Si(100)-2×1 with the dangling bond of every dimer atom saturated by one Cl, etch step (*Si)2(*SiCl)SiCl → the surface without it + SiCl2(g) (SiCl2 leaving, with its neighbour's Cl; biaxially strained by -2%), 1.14 nm² surface cell
functional: HSE06-D3(BJ)//r2SCAN+rVV10
remark: r2SCAN+rVV10 missed its lab check on barriers; for the first to leave a perfect terrace; the product is barely a minimum
energy barrier for the back reaction from the adsorbed product complex: -0.01 eV

α-cristobalite SiO2(101) surface with a single-silanol density of 4.9 nm⁻², reaction O-SiH(NMe2)2* + O3 → O-SiH(NMe2)(NMeCH2-OOOH)* (oxidant's insertion; following O-H* + SiH(NMe2)3 → O-SiH(NMe2)2* + HNMe2; the grafted Si is bonded to one O of the surface), 1.63 nm² surface cell
functional: HSE06-D3(BJ)//r2SCAN+rVV10 with a CCSD(T) cluster correction
remark: not checked against measurements; a higher saddle may lie on the way; one determinant describes ozone poorly; the saddle covers only a later part of the step; the saddle may be that of another motion
reverse activation energy: 0.97 eV